Computed values

r²SCAN+rVV10 gives initially bare ZrN(100), after adsorbing 9.5 Cl per nm² (0.84 nm² cell) (remark: from a provisional projection) a mean ICOHP of the intact back bonds to N before the modification (surface Zr bonded to 1 Cl of the added atoms) of -3.69 eV and a mean ICOHP of the intact back bonds to N after the modification (surface Zr bonded to 1 Cl of the added atoms) of -3.31 eV.

r²SCAN+rVV10 gives initially bare β-Si3N4(10-10), after adsorbing 1.5 H per nm² (1.32 nm² cell) (remark: from a provisional projection) a mean ICOHP of the intact back bonds to N before the modification (surface Si bonded to 1 H of the added atoms) of -9.75 eV and a mean ICOHP of the intact back bonds to N after the modification (surface Si bonded to 1 H of the added atoms) of -7.84 eV.